First-principles data

## MoWO6 [P4mm], -1.2% biaxial strain in the (110) plane
DFT (PBEsol) results
remark: doubtful: the cells may differ in a second way, such as a distortion that only some of them made, so their differences needn't come from the stated change
⟨d_NN⟩: 1.809 Å
longest Mo bond length in the first coordination shell: 1.907 Å

## orthorhombic Ga2BP3 [Imm2], 10 GPa
GLLB-SC results
calculated minimum direct band gap: 1.564 eV

## fluorite-type cobalt disilicide [Fm-3m], +2.4% [111] uniaxial strain, lateral dimensions fixed
DFT-LDA results
remark: without LO-TO splitting
highest-frequency Γ mode without LO–TO splitting: 336 cm-1

## monoclinic Zn4SbB3O10 [Cm], +3% [100] uniaxial strain, lateral dimensions fixed
DFT (PBE) results
ΔE vs. the undeformed cell: 4.697 meV per atom
σ_uniaxial (tensile > 0): 4.564 GPa

## MnP-type nickel monosilicide [Pnma]
DFT (PBEsol) results
electronic density of states near the Fermi level (within about 0.2 eV): 0.255 states/eV per atom

## hexagonal Pt2Au2CdGe [P-6m2]
MACE-MPA-0 (machine-learned potential) results
heat of formation: -0.1 eV/atom

## trigonal In6As3SbP2 [P31m], -2% uniaxial strain parallel to [0001]
DFT (PBEsol) results
mean atomic volume: 28 A^3/atom

## trigonal Pt3TeSe5 [P3m1]
DFT-LDA results
mean atomic volume: 20 A^3/atom

## orthorhombic MgCd3Te4 [Amm2]
DFT (PBE) results
mean atomic volume: 36 A^3/atom

## cubic barium titanate [Pm-3m], -1.5% uniaxial strain parallel to [111]
rigid-ion Morse (force field) results
ΔE vs. the undeformed cell: 2.834 meV per atom
σ_uniaxial (tensile > 0): -4.734 GPa

## Zr2S2SeTe, sheet, on the lattice of Mo2S2SeTe
DFT (PBEsol) results
calculated band-gap energy: 0.0 eV

## HfTiO4 [Pmn21]
vdW-DF-C09 results
harmonic mean of the directional hole effective masses: 1.960 mₑ

## Ge5Sn [Imm2]
DFT (PBE) results
mean atomic volume: 26 A^3/atom

## In2GaAlS6 [P-6m2]
DFT (PBE) results
unit-cell edge length a: 4.006 Å
c-axis lattice parameter: 15.47 Å
density ρ: 4.006 g/cm³
⟨d_NN⟩: 2.463 Å
shortest In nearest-neighbour distance: 2.682 Å
longest In bond length in the first coordination shell: 2.689 Å

## GeSi5N8 [Pm], +1.5% biaxial strain in the (001) plane, other dimensions held
DFT (PBE) results
harmonic mean of the directional hole effective masses: 1.097 mₑ
ΔE vs. the undeformed cell: 7.857 meV per atom
mean biaxial stress (tension positive): 7.509 GPa

## hexagonal RbSr2AsBr2 [P-6m2]
GW (G0W0@PBE) results
calculated minimum direct band gap: 1.165 eV

## monoclinic SnSi5 [P2/m]
GFN1-xTB (tight binding) results
mean atomic volume: 23 A^3/atom

## monoclinic BiSbNb2Cl16 [C2], +1% uniaxial strain parallel to [010]
PBE+D3(BJ) results
ΔE vs. the undeformed cell: 0.037 meV per atom
σ_uniaxial (tensile > 0): 0.103 GPa

## zinc-blende gallium bismuthide
DFT (PBE) results
bulk modulus: 36 GPa

## rhombohedral nickel selenide
rev-vdW-DF2 results
electronic density of states near the Fermi level (within about 0.2 eV): 0.550 states/eV per atom
energy per atom referenced to the P4/nmm structure: -85.95 meV per atom

## Mn3Ni2AgP3 [Amm2], +1.6% biaxial strain in the (001) plane
MACE-MPA-0 (machine-learned potential) results
ΔE vs. the undeformed cell: 3.340 meV per atom
mean biaxial stress (tension positive): 2.559 GPa

## WCu [R-3m], -0.75% biaxial strain in the (0001) plane
SevenNet-0 (machine-learned potential) results
ΔE vs. the undeformed cell: 5.631 meV per atom
mean biaxial stress (tension positive): -8.511 GPa

## bcc iron [Im-3m]
DFT (PBEsol) results
electronic density of states near the Fermi level (within about 0.2 eV): 0.928 states/eV per atom
mean Fermi velocity ⟨v_F⟩: 4.072 10⁵ m/s
spin polarization near E_F: 47.64 %
Voigt–Reuss–Hill shear modulus: 100.3 GPa
modulus of elasticity (Hill average): 261.6 GPa
second-order elastic constant C11: 322.1 GPa
experimental value: shear modulus = 82 GPa (α bcc), Young's modulus = 210 GPa (welded), C11 = 226 GPa (α, 298 K)

## tetragonal K4PtNiH4 [P4/mmm], -3% uniaxial strain parallel to [110]
DFT (PBE) results
remark: doubtful: the gap is so narrow that the bands may be crossed or inverted
calculated minimum direct band gap: 0.061 eV